Computed values

When Cl substituting for S in LaPd3S4 [Pm-3n] (1 in 16) is calculated with HSE06, the theoretical HOMO-LUMO gap is 0.000 eV.
We ran PBEsol on a La-on-Ba substitution in NiEu2BaO5 [#71] (site fraction 1/4) and found that its lattice parameter a is 3.726 Å, its b-axis length is 5.780 Å, its c is 11.35 Å, its mean dopant-site bond length (CN = 10) is 2.770 Å and its volume change per atom is -0.291 %.
We ran SevenNet-0 (machine-learned potential) on TiTaNbMo6 [Fmm2] and found that its mean atomic volume is 16 Å^3/atom.
We ran LDA on Zn2CdRb2S4 [#12] and found that its theoretical energy band gap is 1.7 eV.
When Nb9Zr2 [#12] is calculated with r2SCAN, the mean atomic volume is 19 Å^3/atom.
When Bi4PdRh(101) surface [#123] (7.7 Å thin film) is calculated with HSE06, the D(E) averaged from about 0.2 eV below to about 0.2 eV above EF is 0.421 states/eV per atom.
We ran HSE06 on AgAu(001) surface [#51] (10.0 Å thin film) and found that its theoretical energy band gap is 0.0 eV.
When a neutral vacancy on the Hg sublattice in HgBa2PSb [#2] (periodic cell with 30 atoms) is calculated with r2SCAN, the average outward breathing displacement of the defect's nearest neighbours is -0.599 Å and the displacement d_max of the most displaced host atom is 1.403 Å.
When BiZr2La2Sb [#42] is calculated with PBEsol, the elastic stiffness coefficient c33 is 127.3 GPa, the elastic stiffness coefficient c44 is 29.37 GPa, the νH is 0.314, the vL (polycrystal) is 3.856 km/s, the aggregate shear-wave velocity VS is 2.007 km/s and the Debye characteristic temperature from elastic data is 221.1 K.
When a neutral Zr-on-Ga antisite defect in GaCoZr4 [#124] (periodic cell with 24 atoms) is calculated with BEEF-vdW, the D(E) averaged from about 0.4 eV below to about 0.4 eV above EF is 1.233 states/eV per atom.
We ran PBEsol on Ni2Pt7Cu5W2 [#121] and found that its mean atomic volume is 13 Å^3/atom.
When CdZn4Mg3S2Se2Te4 [#1] is calculated with r2SCAN, the hole effective mass (harmonic mean over directions) is 0.457 m0 and the excess enthalpy over a mechanical mixture of P-4 Zn2Cd2SSeTe2 and P-4 Mg2Zn2SSeTe2 is -0.222 meV atom⁻¹.
We ran HSE06 on the (110) surface of ScTaCo2Bi2 [Pmn21] (7.7 Å film) and found that its CBM depth below vacuum is 3.4 eV.
When a neutral vacancy on the Hg sublattice (site 2 of 4) in Zn3Hg4CdS8 [#156] (vs. pure elements, 48 atoms/cell) is calculated with r2SCAN, the E_f is 2.3 eV.
We ran HSE12 on ZnGa2Se3Te [C2] and found that its hole effective mass (harmonic mean over directions) is 0.342 m0.
When a neutral Nb self-interstitial in AuNb2C [#166] (periodic cell with 28 atoms) is calculated with SCAN+rVV10, the D(E) averaged from about 0.4 eV below to about 0.4 eV above EF is 0.470 states/eV per atom.